An In atom (bonded to 7 O at 2.11 to 2.46 Å) in amorphous In-Ga oxide (In:Ga = 2:1) (defect-free, quenched sample 5) was studied in HSE06 on r²SCAN geometries (remark: such values missed their lab check, which had only other elements; a learned potential made the glass), where its ¹¹⁵In quadrupolar coupling constant C_Q equals 129 MHz. Within HSE06 on r²SCAN geometries, an In atom (bonded to 6 O; 3.61 Å from the defect) at interstitial H (charge -1; as a hydroxyl; nearest metals Zn at 2.5 Å, Zn at 2.7 Å, In at 2.8 Å, In at 2.8 Å and In at 3.0 Å) in amorphous In-Zn oxide (In:Zn = 1:1) (remark: such values missed their lab check, which had only other elements; a learned potential made the glass; it may ionize in a larger cell; metals trap two of the electrons, and in HSE06 such forms are almost never as stable as charge +1) is found to have a ¹¹⁵In quadrupolar coupling constant C_Q of 223 MHz. Within r2SCAN, an In atom (bonded to 5 O; to 6 O without the defect; 2.57 Å from the defect) at an O vacancy holding one H (charge -1; as H on metal; the missing O was bonded to 2 In and 2 Ga; nearest metals Ga at 1.8 Å, In at 2.3 Å, In at 2.6 Å, Ga at 3.4 Å and Ga at 3.5 Å) in a-InGaO (In:Ga = 3:1) (remark: such values missed their lab check, which had only other elements; a learned potential made the glass; the structure isn't a minimum in HSE06; it may ionize in a larger cell; metals trap two of the electrons, and in HSE06 such forms are almost never as stable as charge +1; includes a lasting rearrangement of the glass; the sign means little, as η is near 1) is found to have a ¹¹⁵In quadrupolar coupling constant C_Q of 213 MHz and a η_Q of 0.97. An In atom (bonded to 6 O; 3.91 Å from the defect) at an O vacancy holding one H (charge -1; as H on metal; the missing O was bonded to 3 In; nearest metals In at 1.8 Å, In at 2.1 Å, In at 2.4 Å, In at 3.4 Å and In at 3.6 Å) in a-InZnO (In:Zn = 5:1) was studied in r2SCAN (remark: such values missed their lab check, which had only other elements; a learned potential made the glass; it may ionize in a larger cell; metals trap two of the electrons, and in HSE06 such forms are almost never as stable as charge +1; the sign means little, as η is near 1), where its ¹¹⁵In quadrupolar coupling constant C_Q equals -153 MHz and its η_Q equals 0.95. An In atom (bonded to 6 O; 3.09 Å from the defect) at interstitial H (charge -1; as H on metal; nearest metals In at 1.8 Å, In at 3.1 Å, In at 3.4 Å, In at 3.5 Å and In at 3.5 Å) in amorphous In-Ga-Zn oxide (In:Ga:Zn = 4:1:1) was studied in r2SCAN (remark: such values missed their lab check, which had only other elements; a learned potential made the glass; usually not the lowest form at this charge), where its ¹¹⁵In quadrupolar coupling constant C_Q equals 258 MHz and its η_Q equals 0.45. Within r2SCAN, an In atom (bonded to 4 O at 2.01 to 2.15 Å) in amorphous In-Ga oxide (In:Ga = 1:1) (defect-free, quenched sample 6) (remark: such values missed their lab check, which had only other elements; a learned potential made the glass) is found to have a ¹¹⁵In quadrupolar coupling constant C_Q of 329 MHz and a η_Q of 0.68. Within r2SCAN, an In atom (neighbours O at 2.05, 2.12, 2.14, 2.17, 2.23 and 2.63 Å; nearest metal In at 3.13 Å; 2.89 Å from the defect) at interstitial H (charge +1; as a hydroxyl; nearest metals In at 2.3 Å, In at 2.6 Å, In at 2.7 Å, In at 2.9 Å and In at 3.3 Å) in a-InGaZnO (In:Ga:Zn = 3:1:1) (remark: such values missed their lab check, which had only other elements; a learned potential made the glass; includes a lasting rearrangement of the glass) is found to have a ¹¹⁵In quadrupolar coupling constant C_Q of 209 MHz and a η_Q of 0.69. Within HSE06 on r²SCAN geometries, an In atom (with a share of the trapped electrons; neighbours O at 2.07, 2.16, 2.23 and 2.24 Å; nearest metal In at 2.91 Å; 1.88 Å from the defect) at an O vacancy with one H 2.5 Å away (charge -1; as H on metal; the missing O was bonded to 4 In; the metals nearest to the vacant site are In at 1.6 Å, In at 1.9 Å, In at 2.4 Å, In at 2.6 Å and Zn at 3.6 Å) in a-InZnO (In:Zn = 2:1) (remark: such values missed their lab check, which had only other elements; a learned potential made the glass; it may ionize in a larger cell; metals trap two of the electrons, and in HSE06 such forms are almost never as stable as charge +1) is found to have a ¹¹⁵In quadrupolar coupling constant C_Q of 196 MHz and a η_Q of 0.77.